DFT results

C$_{8}$H$_{10}$Br$_{2}$Cl$_{4}$N$_{6}$O$_{2}$Pd (space group P$\bar{1}$) was studied in r2SCAN+rVV10, where its elastic modulus c$_{44}$ equals 9.3 GPa, its elastic modulus c$_{55}$ equals 5.1 GPa, its elastic modulus c$_{66}$ equals 9.2 GPa, its elastic modulus c$_{14}$ equals 0.8 GPa, its elastic modulus c$_{15}$ equals -1.6 GPa and its elastic modulus c$_{16}$ equals 0.6 GPa.
intermetallic MnPdAu (space group Cm) was studied in DFT-r2SCAN, where its elastic modulus c$_{46}$ equals -5.3 GPa.
Within r2SCAN+rVV10, BiInSe3 (space group Pnma) is found to have an elastic modulus c$_{44}$ of 13.5 GPa, an elastic modulus c$_{55}$ of 9.8 GPa and an elastic modulus c$_{66}$ of 25.5 GPa.
Within DFT-r2SCAN, intermetallic Ni$_{3}$Ir$_{2}$ (space group R$\bar{3}$m) is found to have an elastic modulus c$_{11}$ of 506 GPa, an elastic modulus c$_{12}$ of 186 GPa, an elastic modulus c$_{13}$ of 132 GPa, an elastic modulus c$_{33}$ of 455 GPa, an elastic modulus c$_{44}$ of 110 GPa and an elastic modulus c$_{14}$ of -30.0 GPa.